Computed values

HSE06 ΔSCF on r2SCAN+rVV10 geometries predicts that a C atom (bonded to 2 H, C and Ga; one of 2 alike) of intact adsorbed GaEt3 on bare AlN(10-10) (coverage 1.08 per nm²) (remark: not checked against measurements; at best metastable, as a reacted form is lower) has a CLS of C 1s relative to C bonded to 2 H, C and Ga in triethylgallium vapour of -0.69 eV. ωB97M-V/SMD//B3LYP-D4 gives the first transition state in the aqueous cleavage of the Ge-Ge bond of Ge(OH)2F-GeH3 (a cluster model of germanium) by HF2⁻ (3 further explicit waters, etchant at 1 mol/L, associative path; at this point: Ge-F forms) (remark: the vibrations don't confirm a saddle) a Wiberg bond index of the Ge–Ge bond to the leaving group of 0.91, an IAO charge on the central Ge atom of 1.39 e, a partial charge on the leaving germanium from intrinsic atomic orbital analysis of 0.30 e and a WBI(Ge–F, forming) of 0.10. HSE gives interstitial carbon next to a phosphorus dopant on a carbon site (Cᵢ–P_C) in 4H-silicon carbide (hexagonal C site, spin moment 0 μB in charge state +3 and 1 μB in charge state +2, metastable in charge state +2) (remark: it has rearranged away from the named sites; the pair isn't bound at some charges) a mass-weighted lattice relaxation ΔQ between the +3 and +2 charge states of 1.48 amu^½ Å and a maximum displacement of any atom between the q = +3 and q = +2 geometries of 0.20 angstrom. DFT-LDA gives wurtzite ZnO doped with Ce (4.17% of cation sites), charge-compensated by cation vacancies (4.17% of cation sites) (stress-free, Zn₄₄Ce₂O₄₈ SQS supercell, one configuration, monodomain) (remark: not checked against measurements) a 33 component of the piezoelectric stress tensor e of 1.16 C/m², a 31 component of the piezoelectric stress tensor e of -0.67 C/m², a 15 component of the piezoelectric stress tensor e of -0.53 C/m² and an e31,f of -1.25 C/m². rev-vdW-DF2 gives an adsorbed H atom on Si-terminated tetragonal WSi₂(112) in the presence of preadsorbed I (6.4 atoms nm⁻²) (supercell area of 1.24 nm²) (remark: this method missed its lab check on clean surfaces; the surface itself rearranges) a reaction energy of formation from gaseous H₂ of -0.24 eV and a ΔE_ads relative to the clean surface (positive = weaker adsorption) of 0.33 eV. PBE0-D3(BJ)//ωB97X-D3(BJ) predicts that gaseous CoCp(C2Me2)(CO) (name: (2-butyne)(carbonyl)(cyclopentadienyl)cobalt) (remark: not checked against measurements; the double hybrid and the other functionals disagree) has a vertical ionization energy of 6.80 eV, an adiabatic IP of 6.31 eV and an AEA (anion rearranges) of 1.06 eV. r²SCAN predicts that a Zn atom (bonded to 4 O; 3.36 Å from the defect) at interstitial H (charge +1; as a hydroxyl; nearest metals Zn at 2.4 Å, In at 2.8 Å, In at 2.8 Å, In at 2.9 Å and In at 3.2 Å) in amorphous In-Zn oxide (In:Zn = 2:1) (remark: such values missed their lab check; a learned potential made the glass) has a ⁶⁷Zn quadrupole coupling constant (C_Q) of -15.5 MHz and an EFG asymmetry parameter η of 0.31. r2SCAN+rVV10 predicts that a freestanding Hf₀.₅Zr₀.₅O₂ membrane with (001) faces and 6 cation layers, derived from the monoclinic P21/c polymorph (Hf–Zr plane-alternated film, 2×1 periodicity, bare, 1 Be_Hf and 1 V_O per cell of area 53 Å², dopants in the surface cation layer on the lower-vacuum-level side of the undoped film) (remark: not checked against measurements) has a mean change on doping in the bond vectors of cation layer 1, counted from the face with the higher vacuum level before doping of 0.00 angstrom, a mean change on doping in the bond vectors of cation layer 2, counted from the face with the higher vacuum level before doping of 0.01 angstrom, a mean change on doping in the bond vectors of cation layer 3, counted from the face with the higher vacuum level before doping of 0.01 angstrom, a mean change on doping in the bond vectors of cation layer 4, counted from the face with the higher vacuum level before doping of 0.03 angstrom, a mean change on doping in the bond vectors of cation layer 5, counted from the face with the higher vacuum level before doping of 0.15 angstrom and a mean change on doping in the bond vectors of cation layer 6, counted from the face with the higher vacuum level before doping of 0.55 angstrom. r2SCAN + transition-state theory predicts that hydrogen interstitial defect in a-In-Mg-O, In/Mg = 5/1 (N = 145 atoms, sample 4) (remark: a learned potential made the glass; the activation energy is too high, to judge by measurements on In-Ga-Zn oxides) has a log10 of the defect diffusivity in cm²/s, charge +1, 100 °C of -13.4, a log10 of the defect diffusivity in cm²/s, charge +1, 200 °C of -11.0, a log10 of the defect diffusivity in cm²/s, charge +1, 300 °C of -9.4 and a log10 of the defect diffusivity in cm²/s, charge +1, 400 °C of -8.3. HSE06 on r2SCAN geometries gives a Ga atom (bonded to 4 O; 3.41 Å from the defect) at an O vacancy holding two H (charge 0; as two H on metals; the missing O was bonded to 2 Ga and 1 Zn; nearest metals Ga at 1.8 Å, Ga at 1.9 Å, Zn at 2.4 Å, Zn at 2.6 Å and Ga at 3.4 Å) in amorphous Ga-Zn oxide (Ga:Zn = 1:1) (remark: such values missed their lab check; a learned potential made the glass; includes a lasting rearrangement of the glass) a ⁷¹Ga quadrupole coupling constant (C_Q) of 24.1 MHz. r²SCAN gives vacancy-assisted potassium migration in vanadium aluminum carbide (V₂AlC) (P6₃/mmc, no. 194) (Al-site substitutional–vacancy pair, vacancy also on the Al site) (remark: not checked against measurements) an Eb(solute–vacancy), with Eb > 0 for attraction of 1.15 eV. HSE gives N at the O site near the SiO₂-on-GaN polar-face interfaces (amorphous SiO₂ on GaN(0001̄) (N face), interface no. 2, 6.0 Å from the interface into the SiO₂, site with 2 Si nearest neighbours) (remark: one site in one model; includes a wider rearrangement of the stack; not converged with the cell's size; this method missed its lab check) an effective correlation energy U_eff at charge state +1 of -1.73 eV. harmonic transition-state theory on RPBE//rev-vdW-DF2 gives SiBrN(CH₃)₂(a) → SiN(CH₃)₂(a) + Br(a) on the Si-terminated (110) face of Mo₅Si₃ a log10 kf(200 °C) in s⁻¹ of 9.4, a log10 kf(300 °C) in s⁻¹ of 10.0, a log10 kf(400 °C) in s⁻¹ of 10.4 and a log10 of the reverse rate constant in s⁻¹ at 300 °C, per site at unit coverages of 3.9. LAK ΔSCF on r2SCAN geometries predicts that a metal with a share of the trapped electrons at an O vacancy (charge 0) in amorphous gallium-zinc oxide (1:2 Ga:Zn) (remark: not checked against measurements; a learned potential made the glass; some sites include a lasting rearrangement of the glass) has a ΔEB(Zn 2p) relative to the Zn average in the defect-free film (mean of 24 sites where the atom is Zn) of 0.00 eV, a minimum Zn 2p core-level shift (CLS) across 24 Zn sites, referenced to the mean Zn binding energy in the defect-free film of -0.48 eV, an Eb(Zn 2p, highest of 24 Zn sites) − Eb(Zn 2p, defect-free film mean) of 0.59 eV, a 1-sigma scatter of the Zn 2p core-electron binding energy shift (ΔCEBE) across 24 sites where the atom concerned is zinc of 0.27 eV, an average Zn 2p binding energy shift of the 4 Zn atoms coordinated by 2 O, with respect to the Zn average in the defect-free film of 0.18 eV and an average Zn 2p binding energy shift of the 19 Zn atoms coordinated by 3 O, with respect to the Zn average in the defect-free film of -0.06 eV. HSE06 ΔSCF on r2SCAN+rVV10 geometries predicts that a C atom (in C12H10Co2O6; bonded to 3 C and Co) of reacted dicobalt hexacarbonyl tert-butylacetylene (rearranged) on bare (1̄11) surface of monoclinic ZrO₂ (θ = 0.75 nm⁻²) (remark: its lab check passed, but had no case like this; other products may be lower) has an EB(C 1s) (adsorbate-free surface E_vac = 0, calibrated to one experimental line) of 290.25 eV. r2SCAN+rVV10 predicts that free-standing Janus MoSSe ML (2H) containing Cr at one Mo site (remark: not checked against measurements) has a ΔHf of the neutral defect from bcc Cr and bcc Mo of 1.07 eV. LAK on r2SCAN geometries gives a Zn atom (bonded to 4 O; 3.75 Å from the defect) at interstitial H (charge +1; as a hydroxyl; nearest metals Ga at 2.4 Å, Ga at 2.6 Å, Ga at 2.8 Å, In at 3.1 Å and Zn at 3.1 Å) in non-crystalline In–Ga–Zn oxide with [In]:[Ga]:[Zn] = 2:1:1 (remark: such values missed their lab check; a learned potential made the glass) a ⁶⁷Zn quadrupole coupling constant (C_Q) of 29.8 MHz. r2SCAN+rVV10 gives initially bare Au(100), after adsorbing 11.9 F per nm² (1.34 nm² cell) (remark: a rebuilt layer, which a real surface needn't reach; this method missed its lab check on level shifts) a Φ of 6.81 eV and a work function change relative to the unmodified surface of 1.69 eV. r²SCAN predicts that a struck Te lattice atom in antimony telluride (Sb₂Te₃) (tetradymite, CN = 3 (Sb), 140-atom cell, T = 0 K, r2SCAN+rVV10 cell parameters, knock-on direction ≈3° off [101̄0] and 64° off the line to a bonded neighbour, straight path missing the Sb atom 4.9 Å ahead by 1.8 Å, E_PKA = 8.29 eV, single trajectory) (remark: not checked against measurements) has a max. PE over trajectory frames (perfect lattice taken as zero) of 6.25 eV. ωB97M-V/SMD//B3LYP-D4 gives the aqueous cleavage of the Si-O bond of Si(CF3)(OH)2-OSiH3 (a cluster model of a low-k film or a silane's monolayer) by HF (3 further explicit waters, etchant at 1 mol/L, associative path) (remark: this method missed its lab check; in ωB97M-V/SMD it lies below a neighboring minimum, so is no barrier from that side) a ΔG of TS2 vs. separated reactants (H transfer, 25 °C) of 25.3 kJ/mol and a ΔG(separated reactants → Si-O cleavage TS3) at 25 °C of 22.9 kJ/mol. LAK on r2SCAN geometries gives a Ga atom (bonded to 5 O; 3.84 Å from the defect) at an O vacancy with one H 2.8 Å away (charge -1; as H on metal; the missing O was bonded to 3 Ga; the metals nearest to the vacant site are Ga at 1.5 Å, Ga at 1.7 Å, Ga at 2.2 Å, Ga at 3.2 Å and Ga at 3.3 Å) in amorphous indium-gallium oxide (1:5 In:Ga) (remark: such values missed their lab check; a learned potential made the glass; metals trap two of the electrons, and in HSE06 such forms are almost never as stable as charge +1) a ⁷¹Ga quadrupole coupling constant (C_Q) of 14.6 MHz. r²SCAN gives Br trapped at a vacancy of N in ZrN (Fm-3m) (Br next to 6 Zr and 12 N, including the vacancy's formation, Br taken from Br2 gas, removed N referred to the pure element) (remark: not checked against measurements) a dissolution energy neglecting zero-point vibrations of 6.41 eV and a heat of solution with zero-point correction of 6.45 eV. RPBE//rev-vdW-DF2 gives H₂O* dissociation to OH* + H* on CH₂CHCHCH₂/Ru(0001) with 2.0 CH₂CHCHCH₂ species/nm² (supercell area of 1.02 nm²) (remark: any barrier to entering the layer is left out) a transition-state level on the energy profile, with the gas-phase reactant as zero of 0.74 eV. r2SCAN+rVV10 gives Ru_2/CH₃–Si(111) (one CH₃ on each top-layer Si atom) (most stable isomer lying flat on the surface) (remark: an atom lies within the surface; the lowest form lies wholly beneath the top layer; the flat form isn't level) a shortest intracluster Ru–Ru distance of 2.84 angstrom, a shortest distance to a surface Si atom of 2.37 angstrom, a net Hirshfeld spin moment of the cluster of 0.0 μB and an adhesion energy relative to the free cluster frozen in its supported geometry (positive = bound) of 8.87 eV. PBE0-D3(BJ) on r2SCAN+rVV10 geometries predicts that the reaction Si-H + HCl → Si-Cl + H2 of one molecule with one Si-H bond in hydrogenated amorphous silicon, with 10% H (modelled as H12Si108) (at one 1.49 Å bond picked for a low transition state, with the attacked Si bonded to H at 1.49, Si at 2.40, Si at 2.44 and Si at 2.47 Å, and the leaving H to 1 Si) (remark: barely checked against measurements; a learned potential made the glass; other bonds change too; probably about 0.2 eV too low, to judge by coupled cluster on molecules; the highest of 2 saddles; a higher saddle may lie on the way) has a transition-state energy above the molecule's lowest state beside the bond of 1.03 eV. r²SCAN predicts that an O atom (bonded to 2 In and 2 Zn; 3.60 Å from the defect) at an O vacancy (charge +2; the missing O was bonded to 1 In and 3 Zn; nearest metals Zn at 2.4 Å, Zn at 2.5 Å, Zn at 2.7 Å, Zn at 3.1 Å and In at 3.1 Å) in amorphous In-Zn oxide (In:Zn = 1:5) (remark: such values missed their lab check; a learned potential made the glass; includes a lasting rearrangement of the glass) has an oxygen-17 quadrupolar coupling C_Q of -1.75 MHz and an EFG asymmetry parameter η of 0.59. optB88-vdW//rev-vdW-DF2 predicts that Ru(CH₃C(CH₂)CH₃)Cl₃ on Al/Ru-terminated RuAl(110) (remark: the same calculation in rev-vdW-DF2 missed its lab check) has a formation energy referenced to solid Ru and gas-phase CH₄, HCl and H₂ of -0.53 eV. HISS gives a silicon vacancy close to the Si(001)/HfO₂ interface (1.6 Å into the Si from interface 2, the lower (001) face of Si against HfO2, at a site bonded to 4 Si, Fermi level at the VBM of Si, against Si) (remark: one site in one model; includes a wider rearrangement of the stack; not checked against measurements) an E^f (q = -2) of 5.06 eV. r²SCAN gives a silicon dopant on an indium site next to an oxygen dopant on a phosphorus site (SiIn–OP) in zinc-blende indium phosphide (F4̄3m, no. 216) (charge +2, Cs symmetry, local vibrational mode: the 4th highest of 7 found about its light atoms) (remark: the defect has a further local mode, which wasn't calculated; may lie within the host's longitudinal optical band) a mode frequency (harmonic) of 360 1/cm, a harmonic vibrational frequency with ¹⁸O substituted for ¹⁶O at the defect O atom of 358 1/cm and a harmonic frequency with the defect's ²⁸Si replaced by ³⁰Si of 357 1/cm. HSE06-D3(BJ)//r2SCAN+rVV10 with a ωB97M-V cluster correction predicts that the etch step (*O)2SiCl2 + HCl(g) + H2O(g) → (*O)SiCl3 + *OH + H2O(g) (HCl breaking the Si-O back bond, with H2O as the proton's relay; once the site has reacted with 1 HCl) on noncrystalline SiO₂ surface with 4.1 OH per 100 Å² (Si site with initial bond lengths Si-O 1.60, 1.61 Å and Si-Cl 2.02, 2.04 Å, breaking the 1.61 Å bond, 1.45 nm² cell) (remark: r2SCAN+rVV10 missed its lab check on barriers; a proton is already shared or passed in the adsorbed state; one patch of a glass that a learned potential made; one site of one small amorphous model; the surface is metastable, as it has a lower form) has an Ea (from the adsorbed state) of 0.98 eV and an overall activation energy (maximum energy rise from any state to any later state, desorption included) of 1.01 eV. optB88-vdW on rev-vdW-DF2 geometries predicts that an ordered monolayer of the sulfonic acid C18H38O3S (R-SO3H → RSO3* + ½ H2, R = octadecyl) on clean TiN(100) surface (Γ = 4.48 molecules nm⁻², 2/cell) (remark: not checked against measurements) has a SAM formation energy per molecule vs the unfunctionalized surface and gas-phase precursor (negative if exothermic) of -4.94 eV. harmonic transition-state theory on RPBE//rev-vdW-DF2 gives the reaction SiH3CH3* → CH3* + SiH3* on Si-terminated NiSi2(111) precovered with 5.2 CH3 per nm² (1.15 nm² cell) (remark: the reactant is unbound in this method, so this means little) a log10 kf(200 °C) in s⁻¹ of -13.1, a log10 kf(300 °C) in s⁻¹ of -8.8 and a log10 kf(400 °C) in s⁻¹ of -5.9.